At the r²SCAN level, TiNbB4 in P6/mmm shows a crystal density of 5.73 g/cm3, a ΔE vs. competing phases of -6 meV/atom, an E_coh per atom of 6.91 eV atom⁻¹ and a density of states at the Fermi level of 0.26 per eV per atom.